## Ca2LaInCu2Se6 [Pm]
SevenNet-l3i5 (machine-learned potential) results
energy of formation: -1.2 eV per atom

## Co2Ni3Pt5Cu6 [P1], P1 order with 47% unlike pairs
BEEF-vdW results
remark: doubtful: it includes the strain energy of another functional's geometry
energy relative to the P1 order with 59% unlike pairs: 25.14 meV/atom